{"compound": "YBiSc₂(BO₃)₄", "space_group": "P1, triclinic", "method": "r²SCAN", "calculated band gap [eV]": 4.47}
{"compound": "ilmenite-type MnSnO₃", "space_group": "R3̄, rhombohedral", "method": "r2SCAN+U", "E_form [eV/atom]": -1.98}
{"compound": "HgMnTeO6", "space_group": "P-31c", "method": "r2SCAN+U", "E_form [eV/atom]": -1.27}
{"compound": "Zr₂CoRu", "space_group": "Fm3̄m, cubic", "method": "r²SCAN", "maximum atomic magnetic moment μ_max [μ_B]": 1.52, "volume magnetization μ0M [T]": 0.19, "spin polarization ratio at the Fermi energy (absolute value) [%]": 56, "energy advantage of parallel spin alignment over the best alternative arrangement [meV per magnetic atom]": 26}
{"compound": "Ti₃Os₄Ge", "space_group": "Im3̄m, cubic", "system": "(310)-oriented surface", "method": "r²SCAN", "surface energy [J m⁻²]": 3.18}
{"compound": "Ti₃CuAu₂", "space_group": "P4/nmm, tetragonal", "method": "r²SCAN", "E_form [eV/atom]": -0.36}
{"compound": "Ir5Be3Si2", "space_group": "I4/m", "method": "r²SCAN", "net spin moment [μB/atom]": 0.00}
{"compound": "KLa3NiPtTe3", "space_group": "R-3m", "method": "r2SCAN+D4", "density [g cm⁻³]": 6.48, "E_hull (compound itself excluded from the hull) [meV/atom]": 74, "Fermi-level density of states [per eV per atom]": 0.43}
{"compound": "CuAl2VN4", "space_group": "I-4", "method": "r²SCAN", "density [g cm⁻³]": 4.38, "atomization energy per atom [eV/atom]": 5.38}
{"compound": "LaZr₂Pt", "space_group": "P4₂/n, tetragonal", "method": "r2SCAN, for its lowest face", "surface energy [J m⁻²]": 0.89, "work function [eV]": 2.80}
{"compound": "BaLaNiPd", "space_group": "Pmmn", "method": "r2SCAN+rVV10", "volume [Å^3/atom]": 26.6}
{"compound": "Be4Se3S", "space_group": "I-42m", "method": "HSE06", "volume [Å^3/atom]": 16.3}
{"compound": "ordered Ge₀.₁₂₅Si₀.₈₇₅C", "space_group": "P6₃mc, hexagonal", "method": "r²SCAN", "net spin moment [μB/atom]": 0.00}
{"compound": "Sc₄Hf₃O₁₂", "space_group": "P1̄, triclinic", "system": "(111)-oriented surface, slab: large", "method": "the study of adsorption in HSE06+D4 (starting from r2SCAN's structures)", "ΔE_ads(OH) at the HSE06-D4 level [eV]": 1.85}
{"compound": "HfTa₂B₂C₂", "space_group": "P6̄m2, hexagonal", "system": "rich: C", "method": "r²SCAN", "E_surf for the lowest-energy termination of the most easily formed face in the C-rich limit [J m⁻²]": 2.75, "work function of the most stable termination of the lowest-energy surface in the C-rich limit [eV]": 6.39}
{"compound": "Be₃Ga₄Si₃B₂N₁₂", "space_group": "Pc, monoclinic", "method": "HSE06", "calculated Eg (direct) [eV]": 5.87, "density [g cm⁻³]": 4.59}
{"compound": "TaV₂C", "space_group": "Cmcm, orthorhombic", "method": "r²SCAN", "density [g cm⁻³]": 10.39, "E_hull (compound itself excluded from the hull) [meV/atom]": 51, "atomization energy per atom [eV/atom]": 6.64, "Fermi-level density of states [per eV per atom]": 0.36}
{"compound": "inverse spinel Mg2TiO4", "space_group": "Imma", "system": "neutral O vacancy", "method": "r²SCAN", "remark": "unsure", "change in net magnetic moment per vacancy [μ_B]": 0.00}
{"compound": "PdAuO₂", "space_group": "Pmmm, orthorhombic", "system": "(101)-oriented surface", "method": "RPBE", "adsorption energy of CO calculated with the RPBE functional [eV]": -0.11, "adsorption energy of COOH calculated with the RPBE functional [eV]": -0.56, "CO adsorption energy minus COOH adsorption energy using the RPBE functional [eV]": 0.45}
{"compound": "Dy₂O₂(O₂)", "space_group": "P3̄m1, trigonal", "system": "(011̄1)-oriented surface", "method": "r²SCAN", "surface energy [J m⁻²]": 0.42}
{"compound": "Nb₂C", "space_group": "Pbcn, orthorhombic", "system": "isolated Cu solute atom", "method": "r²SCAN", "Cu solution enthalpy [eV]": 2.63, "enthalpy of solution of Cu at saturation [eV]": 2.63, "volume change per Cu solute atom [Å3]": -3.9, "heat of solution at saturation minus that from the element [eV]": 0.00}
{"compound": "InI", "space_group": "Cmcm, orthorhombic", "method": "HSE06+D3", "E_form [eV/atom]": -0.49, "experimental value": "formation enthalpy -116 kJ/mol (orthorhombic)"}
{"compound": "NaSmS₂", "space_group": "R3̄m, rhombohedral", "system": "P_S", "method": "the study of a defect (r2SCAN+rVV10, against HSE06's band edges)", "energy of formation of the defect with the Fermi energy at the gap centre, in the growth limit that favours it [eV]": 1.33}
{"compound": "Li₄Cu₆Mg₂As₄S₁₃", "space_group": "I4̄2m, tetragonal", "method": "HSE06", "calculated band gap [eV]": 2.52}
{"compound": "BaPtI", "space_group": "Pnma", "method": "r2SCAN+rVV10", "E_form [eV/atom]": -1.16}
{"compound": "AlHf₄N₃", "space_group": "P6̄m2, hexagonal", "method": "r²SCAN", "density [g cm⁻³]": 11.86, "atomization energy per atom [eV/atom]": 6.91, "Fermi-level density of states [per eV per atom]": 0.134}
{"compound": "Y₂Si₃O₃N₄ melilite", "method": "r2SCAN+U, at the ground state's structure", "estimated depth of the Ce³⁺ 5d level below the conduction band edge [eV]": 0.49}
{"compound": "ordered Mn₂Sn₀.₅Ge₀.₅", "space_group": "P4/nmm, tetragonal", "method": "r²SCAN", "net spin moment [μB/atom]": 0.00}
{"compound": "Ca₁₆La₇BeSb₈O₄₈", "space_group": "P1, triclinic", "method": "r2SCANh", "calculated band gap [eV]": 1.52}
{"compound": "MgSO₄", "space_group": "I4̄, tetragonal", "system": "(112)-oriented surface", "method": "r²SCAN", "surface energy [J m⁻²]": 0.46}
{"compound": "Nb₂N₃", "space_group": "Immm, orthorhombic", "method": "r²SCAN", "E_form [eV/atom]": -1.11}
{"compound": "GdFeSc30Te16Se32", "space_group": "Pmm2", "method": "r2SCAN+rVV10", "remark": "the magnetic order is undecided", "maximum atomic magnetic moment μ_max [μ_B]": 7.00, "volume magnetization μ0M [T]": 0.07, "energy advantage of parallel spin alignment over the best alternative arrangement [meV per magnetic atom]": 0.0}